Computed values

BaSr$_{2}$Ca$_{3}$ intermetallic (space group P4/mmm), (110) face, film 6.5 angstroms in thickness
functional: DFT (r2SCAN)
remark: doubtful: the cells may differ in a second way, such as a distortion that only some of them made, so their differences needn't come from the stated change
extent of the slab's atomic coordinates along the surface normal: 4.634 Å

Rb3CrH6 (space group Fm-3m), (110) surface, 12.3 Å film
functional: hybrid DFT (HSE06)
extent of the slab's atomic coordinates along the surface normal: 11.38 Å
min. internuclear distance: 1.725 Å

cesium aluminum hydride (CsAlH$_{2}$) (space group Cmcm), (100) face, film 8.9 angstroms in thickness
functional: hybrid DFT (HSE06)
extent of the slab's atomic coordinates along the surface normal: 8.354 Å
min. internuclear distance: 1.661 Å

(110)-oriented NH$_{4}$At surface (space group P$\bar{4}$3m), film 6.2 angstroms in thickness
functional: hybrid DFT (HSE06)
extent of the slab's atomic coordinates along the surface normal: 4.338 Å
min. internuclear distance: 1.017 Å

(11$\bar{2}$0)-oriented SrHOBr surface (space group P6$_{3}$mc), film 8.3 angstroms in thickness
functional: hybrid DFT (HSE06)
extent of the slab's atomic coordinates along the surface normal: 7.053 Å
min. internuclear distance: 0.959 Å

(010)-oriented Rb$_{2}$ZnAsH surface (space group P2$_{1}$/m), film 8.4 angstroms in thickness
functional: hybrid DFT (HSE06)
extent of the slab's atomic coordinates along the surface normal: 7.343 Å
min. internuclear distance: 1.572 Å

CoIn$_{6}$Bi$_{2}$ intermetallic (space group P$\bar{6}$2m), (10$\bar{1}$0) face, film 20.7 angstroms in thickness
functional: DFT (r2SCAN)
remark: doubtful: the cells may differ in a second way, such as a distortion that only some of them made, so their differences needn't come from the stated change
extent of the slab's atomic coordinates along the surface normal: 17.77 Å

Co$_{4}$PtNi$_{4}$ intermetallic (space group I4/mmm), (110) face, film 21.2 angstroms in thickness
functional: DFT (r2SCAN)
extent of the slab's atomic coordinates along the surface normal: 19.53 Å